Computed values

monoclinic VGe₂O₆ (space group C2/c), (001) surface plane, 5.2 Å film
functional: PBEsol
largest spin moment on one atom: 0.000 μB

BaCoF6 (space group R-3m)
functional: r²SCAN
largest spin moment on one atom: 3.474 μB

trigonal RuPbTeO₆ (space group P312), (112̄0) surface plane, 7.9 Å film
functional: PBEsol
largest spin moment on one atom: 0.773 μB

Cs4RuO4 (space group I4/m), (001) surface, 5.9 Å film
functional: r²SCAN
remark: not the ground state
largest spin moment on one atom: 1.165 μB

double perovskite PtNiLa₂O₆, (010) surface plane, 5.7 Å film
functional: PBEsol
largest spin moment on one atom: 0.631 μB

orthorhombic VMgO₃ (space group Cmcm)
functional: LDA
largest spin moment on one atom: 1.102 μB

RuCuO4 (space group Pnc2), Fe substituting for Ru, 1 in 4
functional: r²SCAN
largest spin moment on one atom: 2.414 μB

GdTaO4 (space group P2/c), (010) surface, 10.9 Å film
functional: PBEsol+SOC
largest spin moment on one atom: 6.743 μB
largest orbital moment on one atom, in size: 0.015 μB